DFT results

Crystal, Symmetry, System, Theory, Remark, Result
"H-covered Si(001)-2×1, with one Ge atom just under the site", -, "reaction Si2H6(g) + H* → SiH3* + SiH4(g) (exchange with a surface group; the molecule's Si atom gives one of its own H atoms to the leaving group, and takes the surface's) at a surface Si atom, 2.36 nm² cell", transition-state theory on ωB97M-V//r²SCAN+rVV10, not checked against measurements, "base-10 logarithm of the per-site rate (s⁻¹, per free site) of barrier crossing from the gas at 1 Torr and 400 °C -8.6; base-10 logarithm of the per-site rate (s⁻¹, per free site) of barrier crossing from the gas at 1 Torr and 600 °C -6.0; base-10 logarithm of the per-site rate (s⁻¹, per free site) of barrier crossing from the gas at 1 Torr and 800 °C -4.4; base-10 logarithm of the per-site rate (s⁻¹, per free site) of barrier crossing from the gas at 1 Torr and 1000 °C -3.2; log10(k/s⁻¹) from the adsorbed state at 400 °C -1.4; log10(k/s⁻¹) from the adsorbed state at 600 °C 1.8"
cubic In₂O₃, -, "substitutional gallium on the indium site paired with an interstitial hydrogen atom, charge +1, C1 symmetry, local vibrational mode: the 3rd highest of 4, a bend or wag of H across its bond to O", r2SCAN, -, harmonic frequency ω 908 cm⁻¹; harmonic frequency with the defect's H replaced by D 665 cm⁻¹; harmonic vibrational frequency with ¹⁸O substituted for ¹⁶O at an O site 0.98 Å from the defect H atom 906 cm⁻¹
clean Ru(0001) surface, -, "N atom (bonded to 2 C, and to Ru of the surface) of intact adsorbed 1,2,4-triazole, areal coverage of 0.99 per square nanometer", PBEsol ΔSCF on r²SCAN+rVV10 geometries, not checked against measurements, "core-level N 1s binding-energy shift (relative to N bonded to 2 C in gaseous triazole, after adding the adsorbate-free surface's work function) -1.41 eV"
polar Pca2₁ HfO₂ containing Mn on 3.12% of cation sites together with compensating O-site vacancies on 1.56% of O sites, -, "stress-free, one Hf₃₁MnO₆₃ SQS, most favourable unconstrained ferroelectric reversal path identified in a cell of 32 f.u.", PBEsol, not checked against measurements, energy barrier for polarization reversal 54.0 meV per formula unit
amorphous HfO2 with 6.7 OH per nm², -, "F atom (bonded to Si) of intact adsorbed SiF4, coverage 0.84 per nm²", HSE06 ΔSCF on r²SCAN+rVV10 geometries, "its lab check passed, but had no case like this; one small patch, and a learned potential made the glass", F 1s XPS peak position on a binding-energy scale zeroed at the adsorbate-free surface's vacuum level and calibrated with one measured line 689.80 eV
pristine (100) surface of TiN, -, "RuO4 adsorbed on a full inhibitor layer of HCOOH (bound by HCOOH → CHO2* + ½ H2; 5.6 per nm²), 1.78 nm² supercell, gas pressure 10 Pa", transition-state theory on rev-vdW-DF2//r²SCAN+rVV10, "not checked against measurements; its electronic state is in doubt; the adsorbed precursor is ionized, so this holds only at about one per cell; with estimated vibrations", "log10 of the equilibrium site occupancy (fraction of sites) by the intact molecule at 250 °C, neglecting reactions -5.1"
isolated neutral Ni–I atom pair, -, "lowest-energy state found, zero impact parameter, as a function of c.m. collision energy", scalar-relativistic Hartree-Fock, not checked against measurements, classical turning point at 1 eV 2.016 Å; classical turning point at 3 eV 1.878 Å; classical turning point at 10 eV 1.638 Å; classical turning point at 30 eV 1.388 Å; classical turning point at 100 eV 1.105 Å; classical turning point at 300 eV 0.874 Å
F⁻-mediated splitting of Si(OH)₃-NHSi(CH₃)₃ (SiCN model cluster) at its Si–N bond under aqueous conditions, -, "1 M etchant, 3 more waters treated explicitly, associative channel", ωB97M-V/C-PCM//B3LYP-D4, this method missed its lab check; ωB97M-V's Si-N barriers are far below those from measured etch rates, Δ‡G at 25 °C (greatest increase from the reactants or any preceding local minimum) 67.1 kJ mol⁻¹; common logarithm of the transition-state theory (TST) rate per bond per second in 1 molar etchant at 25 °C 1.0
gaseous GaF3, -, name: gallium trifluoride, CCSD(T)//ωB97X-D3(BJ), not checked against measurements, adiabatic ionization potential 14.19 eV; vertical electron affinity 0.63 eV; adiabatic electron affinity (EA_a) 1.77 eV; negative-ion vertical detachment energy 3.20 eV
clean Cu(111) surface, -, "RuO4 adsorbed on a full inhibitor layer of hexafluoroacetylacetone (enol) (bound by Hhfac → C5HO2F6* + ½ H2; 2.7 per nm²), less one molecule per cell,, slab cell with a surface area of 1.48 nm²", transition-state theory on r²SCAN+rVV10, not checked against measurements; with estimated vibrations, Arrhenius Ea for molecular desorption at 250 °C 3.75 eV; log10 of the pre-exponential factor for molecular desorption in s⁻¹ at 250 °C 17.0; log10(k_des/s⁻¹) for molecular desorption at 150 °C -27.6; log10(k_des/s⁻¹) for molecular desorption at 250 °C -19.1; log10(k_des/s⁻¹) for molecular desorption at 350 °C -13.3
amorphous SiO2 with 4.1 OH per nm², -, "reaction O-H* + Mo(NMe2)4 → O-Mo(NMe2)3* + HNMe2 (Mo(NMe2)4 = tetrakis(dimethylamido)molybdenum) at a full inhibitor layer of (dimethylamino)trimethylsilane (bound by SiMe3(NMe2) + H* → SiC3H9* + C2H7N; 2.8 per nm²), 1.45 nm² cell", r²SCAN+rVV10, not checked against measurements; one patch of a glass that a learned potential made; the slab has a lower form, energy change of reaction from isolated reactants to adsorbed products 1.05 eV; overall energy change of reaction from isolated reactants to isolated products 0.70 eV
4H-SiC, P63mc, "Mg on Si's site, 4H polytype, quasi-cubic (k) Si site, charge -2, no free-carrier scattering, 1e20 defects/cm³, averaged over directions", r²SCAN + T-matrix and Boltzmann transport, this method missed its lab check on dopants that give free carriers; the defect's scattering is probably a little low, "lattice thermal conductivity suppression (1 − κL/κL,0) at room temperature 30 %; additional thermal resistivity at room temperature 1.0 m K/kW"
diamond cubic Si, Fd-3m, "interstitial Fe, charge +1, 3 unpaired electrons, no free-carrier scattering, 1e20 defects/cm³", HSE06 (partly with r²SCAN force constants) + T-matrix and Boltzmann transport, "the same calculation in r2SCAN missed its lab check on dopants that give free carriers; leaves out scattering by the defect's spin or reorientation; rough, as its electronic state depends on the k-points", lattice thermal conductivity at room temperature with defect scattering from force-constant changes only (defect mass neglected) 120 W/mK
InGaZnO₄ (amorphous), -, "H atom (neighbours Zn at 1.65 Å (which has 3 O), Zn at 1.71 Å (3 O); nearest O at 2.92 and 3.00 Å) at an O vacancy holding one H (charge +1; as H on metal; the missing O was bonded to 1 Ga and 3 Zn; nearest metals Zn at 1.8 Å, Zn at 1.9 Å, Zn at 2.6 Å, Ga at 3.0 Å and In at 3.4 Å)", LAK on r²SCAN geometries, "such values missed their lab check, which had only other elements; a learned potential made the glass; the sign means little, as η is near 1", C_Q (e²qQ/h) of ²H 0.044 MHz; EFG tensor asymmetry 0.90
amorphous phase of Si₂N₂O, -, "reaction Si-N + H2O → Si-OH + H-N of one molecule with one Si-N bond, at the TS geometry, for one 1.75 Å bond chosen as representative, with 4 N around the Si under attack and 3 Si around the leaving N, at 109° and 121° to the bond", r²SCAN+rVV10, a learned potential made the glass; the attacked bond doesn't fully break, atoms-in-molecules (AIM) charge on the Si undergoing attack 3.11 e; net Bader charge on the departing N -2.16 e; partial charge (Bader) on the molecule's O -1.38 e; Bader charge of the transferred hydrogen 0.57 e
Ir, Fm3̄m, "vacancy-trapped carbon, C in 5-fold Ir coordination", r2SCAN, -, QTAIM atomic charge q(C) -0.54 e; Bader atomic volume of carbon 7.7 Å^3
zinc-blende AlP, F4̄3m, "substitutional sulfur on the phosphorus site, q = +1, n_def = 1 × 10²⁰ cm⁻³, no scattering by free carriers", PBEsol (partly with r²SCAN force constants) + T-matrix and Boltzmann transport, the same calculation in r2SCAN missed its lab check on dopants that give free carriers; the defect's scattering is probably a little low, lattice thermal conductivity at room temperature with defect scattering from force-constant changes only 78.3 W/mK
amorphous organosilicate dielectric (SiCOH) containing one -CH3 group per silicon atom (simulated as Si₂₂C₂₂O₃₃H₆₆), -, "reaction Si-CH3 + HF → Si-F + CH4 of one molecule with one Si-CH3 bond, single site chosen for a low-energy product: bond length 1.85 Å, Si under attack with 3 O and 1 C neighbors, departing C with 3 H and 1 Si neighbors and angles to the bond of 110°, 110° and 113°", r²SCAN+rVV10, not checked against measurements; the glass is a bond-switching model, ΔE(free molecule + empty glass → pre-reaction complex) -0.37 eV
Si(001)-(2×1) with all other surface sites capped by H, -, "reaction Cl* + H* → HCl(g) (recombinative desorption) at neighbouring atoms of two dimers in one row (Si-Cl and Sn-H), lateral cell area of 2.36 nm²", transition-state theory on rev-vdW-DF2//r²SCAN+rVV10, r2SCAN+rVV10 missed its lab check on barriers; the products lie above the transition state; the saddle may be that of another motion, lg(k/s⁻¹) at 400 °C -0.1; lg(k/s⁻¹) at 600 °C 3.3; lg(k/s⁻¹) at 800 °C 5.4; lg(k/s⁻¹) at 1000 °C 6.8
N-doped tetragonal (P42/nmc) ZrO₂ with N on 3.12% of anion sites and charge-compensating O vacancies on 1.56% of O sites, -, "in-plane lattice fixed to that of the (111)-oriented polar phase under 0% biaxial strain, own lowest-energy orientation, Zr₃₂O₆₁N₂ supercell", r²SCAN+rVV10, -, Zr effective coordination number 6.7; average first-shell bond length of Zr 2.159 Å; O effective coordination number 3.4; average first-shell bond length of O 2.158 Å; N effective coordination number 3.8; average first-shell bond length of N 2.167 Å
W2CoB2, Immm, "(011) top surface, current along [100], single crystal with fully diffuse surfaces", r²SCAN + a Boltzmann size-effect model, not checked against measurements; its bulk resistivity comes from a calculation that missed its lab check, resistivity of a 5 nm wide square wire at 295 K 38.6 μΩ·cm; resistivity of a 10 nm wide square wire at 295 K 28.1 μΩ·cm; resistivity of a 20 nm wide square wire at 295 K 22.8 μΩ·cm
the gas-phase ion-pair formation e⁻ + BI2 → BI⁺ + I⁻ + e⁻, -, -, CCSD(T)//ωB97X-D3(BJ), not checked against measurements, thermochemical threshold at 0 K 8.29 eV
gaseous CClI2⁺, -, "singlet, cation of: chlorodiiodomethyl radical", ωB97X-D3(BJ), -, Hirshfeld atomic charge of C 0.01 e; Hirshfeld atomic charge of Cl 0.23 e; Hirshfeld charge on each I atom 0.38 e
SiBr₄_ads → SiBr₃_ads + Br_ads on silicon-terminated NbSi₂(101̄2), -, -, harmonic transition-state theory on RPBE//rev-vdW-DF2, -, "300 °C reverse rate constant per site at unit coverages, log10(k/s⁻¹) -0.9; log10 of the reactive sticking coefficient at 300 °C -11.5"